Calculated properties

- CdSnAsSb [No. 24]: PET-MAD-S 1.6 (machine-learned potential) formation energy -0.12 eV/atom
- RbGaSbH [No. 156]: DFT (LDA) formation energy -0.39 eV/atom
- MoIrGeSi [P4mm]: DFT (r2SCAN) formation energy -0.09 eV/atom
- HfCuSn [No. 129]: hybrid DFT (HSE06) formation energy -0.28 eV/atom
- Sc2TiNbO7 [Cm]: TPSS (remark: doubtful: it includes the strain energy of another functional's geometry) formation energy -3.05 eV/atom
- V2Ga3 [No. 12]: hybrid DFT (HSE06) formation energy -0.23 eV/atom
- SrCa2Tl2As4 [No. 12]: WC (remark: doubtful: it includes the strain energy of another functional's geometry) formation energy -0.67 eV/atom
- TaRh2 [No. 65]: GAM formation energy -0.53 eV/atom
- BeAg2GeS4 [I-4]: DFT (r2SCAN) formation energy -0.55 eV/atom
- CdSnGeZnO4 [No. 6]: RPA@r2SCAN formation energy -1.30 eV/atom
- AgGaP2Se2S4 [No. 1]: HSE06+D3(BJ) formation energy -0.42 eV/atom
- Cu2CdSiSe3Te [Cm]: WC formation energy -0.23 eV/atom
- La5AgS8 [No. 82]: PET-OMat-S+D3(BJ) (machine-learned potential) formation energy -2.12 eV/atom
- MgAg2GeSe4 [No. 121]: PET-OMAD-S (machine-learned potential) formation energy -0.41 eV/atom
- Ca2CuSnN [P4/mmm]: AM05 (remark: doubtful: it includes the strain energy of another functional's geometry) formation energy -0.43 eV/atom
- In3Ga2AlAs6 [No. 156]: DFT (r2SCAN) formation energy -0.41 eV/atom
- ScCuNiSn [No. 216]: DFT (r2SCAN) formation energy -0.46 eV/atom
- Ca2ThTe2S2 [Cmmm]: r2SCAN+D3(BJ)-ATM formation energy -2.00 eV/atom
- GeCO2Cl [No. 12]: r2SCAN+rVV10 formation energy -1.12 eV/atom
- Ga2SbB2P5 [No. 8]: DFT (LDA) formation energy -0.07 eV/atom
- Cs2GeSeTe [No. 11]: DFT-PBEsol formation energy -0.76 eV/atom
- In3BN2P2 [No. 115]: DFT (LDA) (remark: doubtful: it includes the strain energy of another functional's geometry) formation energy -0.04 eV/atom
- Ni2Ge [No. 194]: RPA@r2SCAN formation energy -0.23 eV/atom [experimental value: Ni2Ge (Pnma): formation enthalpy -26.3 kcal/mol (298 K)]
- Na2Rb2SSe [No. 99]: DFT (r2SCAN) formation energy -1.00 eV/atom